Calculated properties

crystal; symmetry; case; functional; remark; result
VSi2; P6222; interstitial F; PBEsol + defect scattering theory; "not checked against measurements; only the initial slope, as a whole at.% may add far less"; orientationally averaged specific residual resistivity (dilute limit) 47.5 μΩ cm per at.%
Ag(111) (clean surface); -; ordered monolayer of the thiol C10H5F17S (R-SH → RS* + ½ H2, R = 1H,1H,2H,2H-perfluorodecyl), areal density 3.47 nm⁻², 1-molecule supercell; rev-vdW-DF2; "not checked against measurements; without the metal adatoms that real thiolates bind"; "per-molecule reaction energy ΔE_r (from the uncoated surface and gaseous reactant, ΔE_r < 0 favorable) -1.37 eV; reaction energy per unit area relative to the uncoated surface and gas-phase molecules (negative = favorable) -4.8 eV/nm²"
hydroxylated (101) surface of α-cristobalite SiO₂ with 4.9 single silanol groups nm⁻²; -; "etch step (*NH)2(*O)SiF + HF(g) + HF(g) → (*NH)(*O)SiF2···*NH2 + HF(g) (HF adding across the Si-N back bond, with a second HF as the proton's relay; NH in place of two of the site's O neighbours), periodic surface cell, 1.63 nm² in area"; rev-vdW-DF2//r2SCAN+rVV10; "r2SCAN+rVV10 missed its lab check on barriers; a better way to the gas may need less; a higher saddle may lie on the way; the saddle covers only a later part of the step"; highest overall barrier between any state and a later state, with the desorption step counted 0.72 eV
Li3Pb; Fm-3m; -; r2SCAN + Boltzmann transport with electron-phonon scattering; this method missed its lab check; "electron-phonon resistivity ρ_e-ph at T = 295 K 15.4 μΩ-cm; λ_mfp at 295 K, from ρλ/ρ_e-ph 8.31 nm"